With r2SCAN meta-GGA, we obtain for a (110) twin grain boundary in MnP-type NiSi decorated with interstitial B atoms (areal solute density 1.47 atoms/nm²) a Bader charge on the boron solute of -1.61 e and a GB expansion along the plane normal, referenced to the clean GB of 0.10 Å.